Computed values

- TlPS<sub>3</sub> [Immm, No. 71], (110) surface plane, film thickness 20.5 Å: DFT-PBEsol ionization potential 5.7 eV
- LiCuGa<sub>2</sub>Se<sub>4</sub> [I-42m, No. 121]: DFT-PBEsol theoretical density 4.977 g/cm3, nearest-neighbor distance averaged over all atoms 2.403 Å, lattice parameter a 5.525 Å, unit cell dimension c 11.49 Å, average distance between Ga and its 4 nearest neighbours 2.434 Å
- Sr<sub>2</sub>Pd<sub>4</sub>CuGe<sub>3</sub> [C222, No. 21], Au<sub>Pd</sub> center (site 2 of 3), substituted fraction x = 1/12: DFT-PBEsol electronic density of states near the Fermi level (within about 0.4 eV) 0.510 states/eV per atom
- Sr<sub>3</sub>Bi<sub>2</sub> [P-3m1, No. 164], (11-20) surface plane, film thickness 8.4 Å: PET-OMAD-S (machine-learned potential) surface energy σ 0.5 J/m2